crystal, space group, case, theory, result
IrCo₄, C2/m, "(001) facet, 10.7 Å thick", PBE, magnetic moment 1.50 μB/atom
W₂AlGaB₂, C2, "substitutional Pb impurity at the Al site (Pb_Al), 1-in-5 replacement", MACE-MPA-0 (machine-learned potential), substitutional energy 3.44 eV